formula	symmetry	method	magnetic moment [Bohr magnetons per atom]
ZnIn	Cmcm	DFT-r2SCAN	0.00